Computed values

compound  symmetry  case  theory  remark  result
α-quartz SiO$_2$  P3$_2$21  substitutional Nb impurity at the Si site, charge -1, spin 1, about C2 symmetry, nucleus: O with 2 Si at 1.61 to 1.63 Å, 3.4 Å from the atom with the most spin, mean of 2 alike  r²SCAN on HSE06 geometries  in a test radical the isotropic part was over 25% off the all-electron value  isotropic hyperfine interaction with the oxygen-17 nucleus -1.24 MHz; ¹⁷O anisotropic HFCC A$_{aniso}$ (A∥ = A$_{iso}$ + 2A_aniso) -0.41 MHz
monoclinic HfO2  P21/c  interstitial Ti, charge +1, spin 1/2, about Ci symmetry, nucleus: O with 1 Ti at 2.05 Å and 3 Hf at 2.08 to 2.19 Å, 2.05 Å from the atom with the most spin, mean of 2 alike  PBEsol on HSE06 geometries  -  isotropic hyperfine interaction with the oxygen-17 nucleus 1.40 MHz; ¹⁷O anisotropic HFCC A$_{aniso}$ (A∥ = A$_{iso}$ + 2A_aniso) -1.95 MHz; eQV_zz/h at the ¹⁷O nucleus 0.68 MHz; spin density integrated over the atom's Voronoi cell 0.021 electrons